Computed values

Task: estimate the HSE06 result for Cl_O in amorphous In-Ga-Zn-O (In:Ga:Zn = 3:2:1) (averaged over sites) (remark: a learned potential made the glass; not checked against measurements; some of its traps are shallow in r2SCAN, and may ionise in a larger cell).
Answer: (+/-) charge transition level below the CBM -0.94 eV

Task: estimate the HSE06 (relaxed in HSE06) result for O vacancy in amorphous In–Ga–O with a cation ratio In:Ga of 1:2 (number of atoms: 180, sample index: 7) (remark: a learned potential made the glass; not checked against measurements; the RPA puts such levels lower in energy).
Answer: energy separation E_C − E_T for the +2/0 transition between the lowest-energy sites of the two charge states -0.17 eV

Task: estimate the HSE06 result for interstitial H in amorphous In-Ga-Zn oxide (In:Ga:Zn = 2:1:2) (161-atom sample no. 6) (remark: a learned potential made the glass; not checked against measurements; the RPA puts such levels lower in energy).
Answer: E_CBM − ε(+1/-1) for the lowest-energy site at each q (hydride only at q = -1) -1.05 eV and energy separation E_C − E_T for the +1/-1 transition between the lowest-energy sites of the two charge states -0.48 eV

Task: estimate the HSE06 result for an interstitial O2 molecule in amorphous InGaZnO4 (at a site beside a void where it rests at charge 0 as a triplet O2 molecule, with O bonded to no metal, and O bonded to no metal) (remark: a learned potential made the glass; not checked against measurements, and a related check on crystals missed; one site in one model).
Answer: (-/2-) charge transition level below the CBM 0.25 eV

Task: estimate the HSE06 result for N_O in amorphous In-Ga-Zn-O (In:Ga:Zn = 1:1:2) (O site with d(O–Ga) = 1.83 Å and d(O–Zn) = 1.95, 1.97, 2.05 Å in the defect-free cell) (remark: a learned potential made the glass; not checked against measurements, and a related check on crystals missed; a single hole may be bound too weakly; one site in one model).
Answer: (+/0) charge transition level below the CBM 1.54 eV, (0/-) charge transition level below the CBM 1.28 eV, (+/0) charge transition level above the VBM 1.03 eV and (0/-) charge transition level above the VBM 1.29 eV

Q: What does HSE06 give for interstitial H in amorphous In-Ga-Zn oxide (In:Ga:Zn = 1:4:1) (174-atom sample no. 5) (remark: a learned potential made the glass; not checked against measurements; the RPA puts such levels lower in energy)?
A: The E_CBM − ε(+1/-1) for the lowest-energy site at each q (hydride only at q = -1) is -0.65 eV and the energy separation E_C − E_T for the +1/-1 transition between the lowest-energy sites of the two charge states is -0.52 eV.

Q: What does HSE06 (relaxed in HSE06) give for O-site N in amorphous In-Zn mixed oxide ([In]:[Zn] = 5:1) (O site originally coordinated by three In atoms at 2.06, 2.13 and 2.24 Å) (remark: a learned potential made the glass; not checked against measurements, and a related check on crystals missed; one site in one model)?
A: The (0/-) charge transition level below the CBM is -0.10 eV and the (0/-) charge transition level above the VBM is 2.04 eV.

Task: estimate the HSE06 result for interstitial O2 in a-InGaZnO with In:Ga:Zn = 5:1:3 (at a site beside a void where it rests at charge 0 as a triplet O2 molecule, with O bonded to Zn at 2.47 Å, In at 2.64 Å, and O bonded to Zn at 2.40 Å) (remark: a learned potential made the glass; not checked against measurements, and a related check on crystals missed; one site in one model; includes a lasting rearrangement of the glass).
Answer: (0/-) charge transition level below the CBM 1.01 eV and (-/2-) charge transition level below the CBM 0.36 eV